crystal, case, theory, remark, "Rice-Wang change in cleavage work per impurity atom (negative when embrittling), impurity left in place on cleavage [eV]"
N interstitial solute at the (111) TB in MnP-type NiSi, Γ = 1/1.14 atoms/nm², RPBE, not checked against measurements; the cut leaves faces that lie above the crystal's plain ones, -0.24